Computed values

- β-Y2Si2O7 (C2/m), Ag substituting for Y, 1 in 6: DSH calculated widest gap near the Fermi level 4.232 eV, calculated gap between filled and empty levels 3.957 eV, net spin moment of the cell 2 μB, largest spin moment on one atom 0.829 μB